Computed values

Calculations on In at the coincidence interface of Cu(111) with C-terminated 3C-SiC(-1-1-1) (one solute atom per 0.72 nm², matched at 13:9 surface cells, rotated by 13.9°, SiC strained by -1.4% and -1.4%) with DFT (PBEsol) (remark: not checked against measurements; an idealized interface, with no sites tried inside the SiC) yield a segregation energy at the most stable site, relative to a substitutional site in bulk Cu (negative = favorable segregation) of -0.07 eV.
Calculations on an O atom (of a hydroxyl; neighbours In at 2.12 Å (which has 6 O), In at 2.26 Å (6 O); H at 0.976 Å; 0.98 Å from the defect) at interstitial H (charge +1; as a hydroxyl; nearest metals Ga at 2.5 Å, In at 2.6 Å, In at 2.7 Å, In at 2.8 Å and In at 2.8 Å) in amorphous phase of In-Ga-Zn-O with 3:2:1 cation stoichiometry (spectral broadening 1 eV, measured ZnO peak used as the energy calibration standard) with r2SCAN with half a core hole (remark: not checked against measurements; a learned potential made the glass) yield an absolute height of the 1st of 3 peaks in the oxygen K-edge absorption spectrum of 0.94 Mb, an O K-edge XAS intensity at the top of peak 2 of 3 (as a cross section) of 1.23 Mb and an oxygen K-edge X-ray absorption cross section at peak 3 of 3 of 0.49 Mb.
Calculations on an ordered monolayer of the phosphonic acid C4H11O3P (R-PO(OH)2 → RPO3H* + ½ H2, R = butyl) on unmodified RuAl (110) surface (3.19 molecules/nm², 2 per cell) with rev-vdW-DF2 (remark: r2SCAN+rVV10's magnetism here may be an artefact) yield a count of tail torsion angles in the gauche state of 0 per cell, an average number of bonds to the surface of 2 per molecule, an average adsorbate–substrate bond length d(O–Al) of 1.89 Å and an average adsorbate–substrate bond length d(O–Ru) of 2.23 Å.
Calculations on Ru50Nb50 with an amorphous structure (static configuration from a melt quench) with PBEsol + Kubo-Greenwood (remark: the same calculation in r2SCAN missed its lab check on glasses; a learned potential made the glass) yield a zero-temperature resistivity of 117 μΩ-cm.
With PBEsol on r2SCAN geometries, we obtain for Li on Ni's site in amorphous Ni50Ta50 (mean over sites) (remark: not checked against measurements; a learned potential made the glass; some hops end in hardly any well; only 2 sites gave a value; sites were chosen for an easy hop of the host's atom) a migration barrier into a neighboring Ni vacancy of 1.15 eV.
With r2SCAN-D4/SMD//B3LYP-D4, we obtain for Si-Si bond scission by HF(aq) in Si(OH)3-Si(SiH3)(GeH3)2 (a molecular model of SiGe) (3 additional explicit water molecules, 1 M etchant, associative mechanism) (remark: this method missed its lab check; the change with temperature is unreliable) a log10 of the per-bond transition state theory rate in s⁻¹ at 80 °C in 1 M etchant of 3.9.
Calculations on a Ga atom (bonded to 4 O; 3.48 Å from the defect) at an O vacancy holding one H (charge -1; as H on metal; the missing O was bonded to 2 Ga and 1 Zn; nearest metals Ga at 1.4 Å, Ga at 2.0 Å, Zn at 2.0 Å, Ga at 3.3 Å and Ga at 3.5 Å) in amorphous gallium-zinc oxide (1:1 Ga:Zn) with HSE06 on r2SCAN geometries (remark: such values missed their lab check; a learned potential made the glass; metals trap two of the electrons; includes a lasting rearrangement of the glass) yield a ⁷¹Ga NMR quadrupolar coupling parameter C_Q of -15.3 MHz.
With PBEsol on r2SCAN+rVV10 geometries, we obtain for (111)-oriented polar orthorhombic HfO2 (space group Pca2_1) between short-circuited (0001)-oriented ruthenium electrodes (6 cation planes thick, hcp Ru strained to fit the film, abrupt single-domain model, polarization counted from cubic fluorite, with 1 O added for each outermost cation at its top interface, polarized toward the top interface) (remark: not checked against measurements) an E⊥ in the film (normal to the film plane, negative if opposing P) of 5.2 MV/cm.
Calculations on La-doped polar orthorhombic HfO2 (Pca2₁) with La on 6.25% of cation sites and charge-compensating vacancies on 1.56% of O sites (in-plane lattice fixed to the polar phase's (001) plane at -2% biaxial strain, most stable orientation of this phase, one Hf30La2O63 special quasirandom structure) with HSE06 on r2SCAN+rVV10 geometries (remark: not checked against measurements) yield a ΔE_HOMO relative to the polar Pca2_1 film, aligned at the anions of -0.07 eV and a ΔE_CBM vs polar Pca21 film (anion alignment) of -0.07 eV.
Calculations on a C atom (bonded to 2 H, C and Zn, and to Al of the surface; C-C 1.55 Å, C-Zn 1.98 Å, C-surface Al 2.27 Å) of intact adsorbed ZnEt2 on partially F-terminated AlN(0001) (three F to every four top Al atoms) (adsorption density 1.00 nm⁻²) with r2SCAN ΔSCF on r2SCAN+rVV10 geometries (remark: its lab check passed, but had no case like this; the slab has an unscreened polarization field; the slab's own field lowers the top's lines by roughly 0.55 eV against the substrate's; at best metastable, as a reacted form is lower; a bond of the surface opens) yield a C 1s binding energy (referenced to the vacuum level of the adsorbate-free surface, calibrated to one measured line) of 290.98 eV.
With HSEsol, we obtain for a pair made of Ca at the Ga position and a H interstitial (Ca(Ga)–H(i)) in monoclinic gallium(III) oxide (lowest-energy structure taken separately for each charge) (remark: not checked against measurements) a lowest eigenvalue of the elastic dipole tensor in charge state 0 (positive for lattice expansion) of 9.6 eV, a middle principal value of the elastic dipole tensor Pij at q = 0 (positive = expands the crystal) of 17.0 eV and a maximum eigenvalue of the elastic dipole tensor Pij for q = 0 (positive = expansive) of 17.4 eV.
With DD-PBE0 on HSE06 geometries, we obtain for Ga on As's site next to a vacancy of As in zinc-blende GaAs [F-43m] (charge +2, spin 1/2, about Cs symmetry, nucleus: Ga with 1 Ga at 2.35 Å and 2 As at 2.43 to 2.44 Å, 2.35 Å from the atom with the most spin) (remark: probably depends on the cell's size) a spin density integrated over the atom's Voronoi cell of -0.002 electrons.